r²SCAN gives the (100) surface of ScHfO3F (P21/c) a surface energy of 0.8 J/m2.

r²SCAN+rVV10 gives the BaLaSbO(100) surface (P4/nmm) a surface energy of 0.8 J/m2.

r²SCAN+rVV10 predicts that the GeSb2Se4(10-17) surface (R3m) (remark: may be polar) has a surface energy of 0.4 J/m2.

r²SCAN+rVV10 gives the intermetallic Ta3Ru8Al3Sn2(110) surface (Pm-3m) a surface energy of 2.7 J/m2.

r²SCAN gives a (100) slab of yttrium zirconium nitride YZr3N4 (Pm-3m) a surface energy of 1.4 J/m2.

r²SCAN gives a (02-21) slab of chromium ruthenium aluminum germanide CrRu11AlGe11 (P3) a surface energy of 1.9 J/m2.

r²SCAN+rVV10 gives the VO2Cl(101) surface (P4/n) a surface energy of 0.2 J/m2.

r²SCAN gives a (001) slab of calcium lead zirconium oxide Ca2PbZrO6 (P21/c) a surface energy of 1.2 J/m2.

r²SCAN gives a (011) slab of zirconium copper nitride Zr3CuN (Cmcm) a surface energy of 1.9 J/m2.

r²SCAN gives a (01-11) slab of iridium palladium antimonide IrPd3Sb4 (P-3m1) a surface energy of 0.9 J/m2.

GGA-PBEsol predicts that the AgMgIn2V3O12(010) surface (C2/c) has a surface energy of 0.6 J/m2.

r²SCAN predicts that the Ni3IrAs3Se5(100) surface (P1) (no spin) has a surface energy of 0.5 J/m2.

r²SCAN predicts that a (010) slab of magnesium zinc tin telluride Mg3Zn8SnTe12 (P1) has a surface energy of 0.1 J/m2.

r²SCAN predicts that the NaSc2HfTaN5(31-2) surface (Cm) has a surface energy of 1.3 J/m2.

r²SCAN+U+rVV10 gives the (001) surface of TiNbV2O9Cl (P4/n) a surface energy of 0.3 J/m2.

r²SCAN+rVV10 gives the CsLa2SbTe2(0001) surface (P-3m1) a surface energy of 0.4 J/m2.

r²SCAN gives a (112) slab of hafnium zirconium oxide HfZrO4 (I41/a) a surface energy of 1.3 J/m2.

r²SCAN gives the LiCu3BeSi2SeS6(101) surface (Cc) (remark: may be polar) a surface energy of 0.5 J/m2.

r²SCAN gives a (110) slab of magnesium aluminum hafnium nitride MgAlHf2N4 (P4/mmm) a surface energy of 1.9 J/m2.

r²SCAN gives the (001) surface of SrSc11Zr4N16 (I4/mmm) a surface energy of 1.1 J/m2.

r²SCAN+rVV10 gives the Mg3Zn12GeF32(100) surface (C2) a surface energy of 0.8 J/m2.

r²SCAN predicts that a (011) slab of calcium hafnium titanium oxide Ca4HfTi3O12 (P21/c) has a surface energy of 1.3 J/m2.

r²SCAN+D4 gives the (001) surface of W6PoSe5S6 (C2/m) a surface energy of 0.2 J/m2.

r²SCAN predicts that the intermetallic NbMo7(113) surface (P4/mmm) has a surface energy of 3.2 J/m2.

r²SCAN gives the (101) surface of Ba4Zn4Ge19 (I-42m) a surface energy of 0.7 J/m2.

r²SCAN gives the As2S9(0001) surface (R32) a surface energy of 0.0 J/m2.

r²SCAN gives the Cd9Zn2InPTe11(01-12) surface (P3m1) a surface energy of 0.3 J/m2.

r²SCAN+rVV10 predicts that a (001) slab of Sm(SeO4)(OH) (P-1) has a surface energy of 0.5 J/m2.

r²SCAN+rVV10 predicts that the Ge11MoTe8Se4(0001) surface (P3m1) has a surface energy of 0.3 J/m2.

r²SCAN gives the RbBa2AgHg2Se2S2F2(130) surface (C2/m) a surface energy of 0.3 J/m2.

r²SCAN+rVV10 predicts that the (11-2) surface of GeSe (Cc) has a surface energy of 0.4 J/m2.

r²SCAN gives the Li6O(AsO4)Cl(111) surface (F-43m) (remark: may be polar) a surface energy of 0.8 J/m2.